1. hexagonal MnCoGe, Fe substitutional on Mn (FeMn), dopant: Fe, 8.33%: DFT-r2SCAN a-axis lattice constant 4.070 Å, c 5.292 Å, mean dopant–neighbour distance over the 14 closest atoms 2.676 Å, volumetric strain based on volume per atom -0.462 %
2. wurtzite InAs, Si substitutional on As (SiAs), dopant: Si, 12.5%: DFT-r2SCAN a-axis lattice constant 4.295 Å, c 7.096 Å, mean dopant–neighbour distance over the 4 closest atoms 2.579 Å, volumetric strain based on volume per atom -0.402 %
3. TiPt2Cu [P4/mmm], Li substituting for Cu, 1 in 8: DFT-r2SCAN a-axis lattice constant 3.236 Å, c 5.523 Å, mean dopant–neighbour distance over the 10 closest atoms 2.678 Å, volumetric strain based on volume per atom -0.119 %
4. cubic GaSb, Ta substitutional on Ga (TaGa), dopant: Ta, 6.25%: DFT-r2SCAN a-axis lattice constant 6.152 Å, mean dopant–neighbour distance over the 4 closest atoms 2.725 Å, volumetric strain based on volume per atom 0.979 %